Simulation summary

[Pt(C<sub>6</sub>H<sub>5</sub>N<sub>3</sub>)(H<sub>2</sub>O)<sub>3</sub>]²⁺ in aqueous solution, square planar, singlet, ligand bound by 1 ring N, protonated at ring N; ligand, in any protonation state: benzotriazole by ωB97M-V/SMD//B3LYP-D4 with no outer waters -> IAO net charge q(Pt) 0.94 e, intrinsic atomic orbital charge on the benzotriazole ligand 0.34 e, mean q<sub>IAO</sub> per H₂O ligand 0.24 e, q<sub>IAO</sub>(most positive H) 0.460 e
[Pt(NO<sub>3</sub>)(H<sub>2</sub>O)<sub>3</sub>]⁺ in aqueous solution, square planar, singlet, ligand bound by 1 O; ligand, in any protonation state: nitrate by ωB97M-V/SMD//B3LYP-D4 with no outer waters -> IAO net charge q(Pt) 0.96 e, NO<sub>3</sub> ligand group charge from intrinsic atomic orbital analysis -0.65 e, mean q<sub>IAO</sub> per H₂O ligand 0.23 e, q<sub>IAO</sub>(most positive H) 0.459 e
[PtCl4(OH)2]2- in aqueous media, singlet with an octahedral ligand arrangement by ωB97M-V/SMD//B3LYP-D4 with no outer waters -> IAO net charge q(Pt) 1.37 e, average IAO charge per Cl ligand -0.56 e, IAO group charge averaged over the hydroxide ligands -0.56 e, q<sub>IAO</sub>(most positive H) 0.373 e
aqueous-phase [PtCl2(H2O)2], SP-4 geometry, singlet spin state by ωB97M-V/SMD//B3LYP-D4 with no outer waters -> IAO net charge q(Pt) 0.71 e, average IAO charge per Cl ligand -0.55 e, mean q<sub>IAO</sub> per H₂O ligand 0.19 e, q<sub>IAO</sub>(most positive H) 0.450 e